DFT results

Cs2KTiF6 (Immm), (101) surface, ending in half a plane of K over Cs
functional: r2SCAN+U
remark: The ionisation energy lies outside the usual range, so it may be wrong
surface energy σ: 0.36 J/m2

TiGeO4(110) surface (Cmmm, No. 65), O-terminated, with Ti beneath, from the bulk band edges
functional: HSE
ionization potential: 8.84 eV

monoclinic NiP2(001) surface (C2/c, No. 15), P-terminated, with Ni beneath
functional: r²SCAN
surface relaxation Δz of the outer P atoms (relative to the slab center, outward positive): -0.17 Å

MoWSe2S2 (P-6m2, No. 187), point defect F_Se
functional: r2SCAN+rVV10 with HSE06 band edges
number of unpaired spins in charge state +1: 0.00
number of unpaired spins in charge state 0: 1

bixbyite In2O3 (Ia-3), Ti on In's site next to interstitial O
functional: PBE0
(+2/+1) charge transition level above the VBM: 0.89 eV
(+1/−1) charge transition level above the VBM: 2.57 eV

Al2Ag2SeS3 (C2, No. 5), aluminum-site vanadium
functional: r2SCAN with HSE06 band edges
zero-phonon line for electron capture in charge state +1: 2.03 eV
E_rel (e⁻ capture at q = +1): 0.22 eV
mean energy of the phonons coupled to electron capture by a center of charge +1: 43 meV
Huang–Rhys factor S (lower bound, electron capture, q = +1): 5.2
classical ΔE_b for nonradiative electron capture at charge +1: 3.66 eV
emission peak energy for radiative electron capture in charge state +1: 1.80 eV

Au5Mn2(001) surface (C2/m, No. 12), Au-terminated, with Mn beneath
functional: r²SCAN
work function Φ: 4.66 eV

G-phase Fe16Ta6Si7(100) surface (Fm-3m, No. 225), terminated by 4 Fe, with 4 Fe and Ta beneath and, on the other side, Ta4Si3-terminated, with 4 Fe beneath
functional: r²SCAN
mean E_surf: 2.50 J/m2
mean surface stress (f_xx + f_yy)/2 (tension positive): 2.7 N/m

C-type Dy2O3, point defect Na_Dy, 8a position with (x, y, z) = (0, 0, 0)
functional: r2SCAN with HSE06 band edges
remark: further charges may be stable; 4f levels left out
(−1/−2) charge transition level above the VBM: 1.48 eV
(−1/−2) charge transition level below the CBM: 4.01 eV

h-BN (P63/mmc, No. 194), Mg_B-v_B complex
functional: HSE
remark: Mg_B–v_B(+1) can rearrange into a lower defect; Mg_B–v_B(0) can rearrange into a lower defect; Mg_B–v_B(0) has rearranged away from the named sites; Mg_B–v_B can rearrange into a lower defect
(+1/0) charge transition level above the VBM: 0.89 eV
(+1/0) charge transition level below the CBM: 4.66 eV

Ti2Tm2O7 (Fd-3m, No. 227), point defect H_i
functional: DD-RSH-CAM
remark: further charges may be stable; 4f levels left out
(+1/−1) charge transition level above the VBM: 4.29 eV
(+1/−1) charge transition level below the CBM: 1.16 eV

Bi2ZnF12 (P-1), (011) surface, ending in F over F and F
functional: r2SCAN+rVV10
surface relaxation Δz of the outer F atoms (relative to the slab center, outward positive): 0.09 Å

Ba5V3O12F (P63/m), Pm on Ba's site, site 4f at 1/3 2/3 0.0
functional: r2SCAN with HSE06 band edges
remark: further charges may be stable
non-4f unpaired-electron count for net charge +1: 0.00
non-4f unpaired-electron count for net charge 0: 1

LiTbSe2 (R-3m), Mg on Li's site
functional: r2SCAN with HSE06 band edges
remark: further charges may be stable; 4f levels left out
(+1/0) charge transition level above the VBM: 2.29 eV
(+1/0) charge transition level below the CBM: 0.02 eV

ZrHfCa2O6 (P21/c, No. 14), point defect Nb_Hf
functional: HSE
(+1/0) charge transition level above the VBM: 4.31 eV
(+1/0) charge transition level below the CBM: 1.55 eV
(0/−1) charge transition level above the VBM: 4.85 eV
(0/−1) charge transition level below the CBM: 1.01 eV
(−1/−2) charge transition level above the VBM: 5.59 eV
(−1/−2) charge transition level below the CBM: 0.26 eV

zinc-blende GaP, Si_Ga-Si_Ga complex
functional: HSE
binding energy E_b (Fermi energy at the valence band edge, isolated defects minus complex): -0.37 eV
binding energy E_b (Fermi energy at mid-gap, isolated defects minus complex): -0.37 eV
binding energy E_b (Fermi energy at the conduction band edge, isolated defects minus complex): 0.38 eV
binding energy E_b (neutral defects, isolated defects minus complex): 0.38 eV

CrInSe3 (Cmc21, No. 36)
functional: r2SCAN+rVV10
formation energy: -0.72 eV atom⁻¹

BeSiP2 (I-42d), interstitial P, in the growth that favours it most
functional: r2SCAN with HSE06 band edges
remark: further charges may be stable
formation energy at the VBM for charge state +3: 3.44 eV
formation energy at the VBM for charge state +2: 3.12 eV
formation energy at the VBM for charge state +1: 2.95 eV
formation energy at the VBM for charge state 0: 4.30 eV
formation energy at the VBM for charge state -1: 5.52 eV

CdxSr1−xCN2 (x = 0.5) (R-3m, No. 166), random mixed crystal
functional: r²SCAN
ΔE_mix: 13.5 meV/atom
interaction parameter Ω: 0.215 eV per shared site
mass per unit volume: 3.88 g/cc
deviation from Vegard's law, (V − V_Vegard)/V_Vegard: -0.8 %

Sr2Cu2CoO2Se2 (I4/mmm), (103) surface, ending in CoO over SrCu and, on the other side, ending in SrCu over OSe2
functional: r²SCAN
mean E_surf: 0.72 J/m2
E − E_VBM of occupied surface states: 0.33 eV
mean surface stress (f_xx + f_yy)/2 (tension positive): 0.9 N/m

ZrW2 (Fd-3m), (110) surface, ending in half a plane of W over ZrW
functional: r²SCAN
surface relaxation Δz of the outer W atoms (relative to the slab center, outward positive): -0.24 Å

InY4S2(100) surface (Cmcm, No. 63), InY4S2-terminated, with InY4S2 beneath
functional: r2SCAN+rVV10
work function Φ: 3.10 eV

Nb1.875Fe0.125O5 (C2/c), random alloy
functional: r²SCAN
average sphere-integrated spin moment magnitude per Fe atom: 1.95 Bohr magnetons

Ga3Sr3SbSi2O14 (P321, No. 150), point defect Ge_Sb
functional: r2SCAN with HSE06 band edges
remark: further charges may be stable
number of unpaired spins in charge state 0: 1
number of unpaired spins in charge state -1: 0.00

β-Si3N4, oxygen–vacancy pair moving on the nitrogen sublattice, 2+ charge state
functional: RPA+ on r2SCAN's orbitals
remark: At the highest saddle the closed shell isn't the lowest electronic state; this method missed its lab check
activation energy for migration along [0 0 1]: 5.24 eV

9R Cu(0001) surface, Cu-terminated, with Cu beneath
functional: r²SCAN
work function Φ: 4.85 eV
lab value: Cu (phase not stated): work function 4.65 eV (clean surface in vacuum)

RhScSi(101) surface (Pnma, No. 62), Sc2Si-terminated, with Rh beneath
functional: r²SCAN
surface relaxation Δz of the outer Sc atoms (relative to the slab center, outward positive): -0.09 Å
surface relaxation Δz of the outer Si atoms (relative to the slab center, outward positive): -0.06 Å

SnDy3C(110) surface (Pm-3m, No. 221), terminated by a half layer of Dy, with DySnC beneath
functional: r²SCAN
surface relaxation Δz of the outer Dy atoms (relative to the slab center, outward positive): -0.32 Å

Zn2IrCa(100) surface (Cmcm, No. 63), Zn2IrCa-terminated, with Zn2IrCa beneath
functional: r²SCAN
surface relaxation Δz of the outer Ca atoms (relative to the slab center, outward positive): -0.02 Å
surface relaxation Δz of the outer Ir atoms (relative to the slab center, outward positive): -0.09 Å
surface relaxation Δz of the outer Zn atoms (relative to the slab center, outward positive): -0.10 Å

Cs2NiN4O12(010) surface (P-1, No. 2), terminated by a half layer of O, with a half layer of O, a half layer of O, N, a half layer of O and N beneath, from the bulk band edges
functional: HSE
electron affinity: 3.32 eV

Fe5P4O16(01-1) surface (P-1, No. 2), FeO-terminated, with O beneath
functional: r2SCAN+U
surface energy σ: 0.80 J/m2

Ba6Te3SeS2 (C2/m, No. 12), point defect K_Ba, 8j, frac. coords. 0.25 0.33 0.73
functional: r2SCAN+rVV10 with HSE06 band edges
remark: further charges may be stable
number of unpaired spins in charge state 0: 1
number of unpaired spins in charge state -1: 0.00